Calculated properties

According to r²SCAN-D4//ωB97X-D3(BJ), gaseous Mn(OH)(Me-amd) (name: (N,N'-dimethylacetamidinato)(hydroxo)manganese) (remark: not checked against measurements) has a vertical ionisation energy (VIE) of 7.36 eV, an AIE of 6.71 eV, an adiabatic electron affinity (EA_a) of 0.10 eV and a first VDE of the corresponding monoanion of 0.33 eV.
According to B2GP-PLYP-D3(BJ)//ωB97X-D3(BJ), gaseous Cu(dmae)2 (name: bis(2-dimethylaminoethoxo)copper) (remark: not checked against measurements) has a vertical ionisation energy (VIE) of 6.38 eV, an AIE of 6.09 eV and an AEA with rearrangement upon electron attachment of 1.42 eV.
At the CCSD(T)//ωB97X-D3(BJ) level, gaseous Te(NEtMe)2 (name: bis(ethylmethylamido)tellurium) (remark: not checked against measurements) shows a vertical ionisation energy (VIE) of 7.79 eV.
At the ωB97M-V//ωB97X-D3(BJ) level, gaseous PH2(hmds) (name: (bis(trimethylsilyl)amino)phosphine) (remark: not checked against measurements) shows a vertical ionisation energy (VIE) of 8.80 eV and an AIE of 7.55 eV.
According to ωB97M-V//ωB97X-D3(BJ), gaseous GeF4(NCMe) (name: (acetonitrile)tetrafluorogermanium) (remark: not checked against measurements; probably too low, as the hole spreads too widely) has a vertical ionisation energy (VIE) of 13.34 eV.
At the ωB97M-V//ωB97X-D3(BJ) level, gaseous Zr(OMe)4(SMe2) (name: (dimethyl sulfide)tetramethoxozirconium) (remark: not checked against measurements) shows a vertical ionisation energy (VIE) of 8.86 eV and an AIE of 7.87 eV.